First-principles data

compound	functional	remark	d(O_ads–Ir_surf), shortest [Å]	d(C_ads–Ir_surf), shortest [Å]	d(Si_ads–Ir_surf), shortest [Å]	largest O-C bond length inside the adsorbate [Å]	maximum C-C bond length within the adsorbate [Å]	O–Si bond distance in the adsorbate [Å]
SiOC(CF3)(CHC(CF3)(O)) adsorbed on Ir(100)	rev-vdW-DF2	some starts fell apart, so it may be short-lived	2.07	2.11	2.35	1.35	1.64	1.76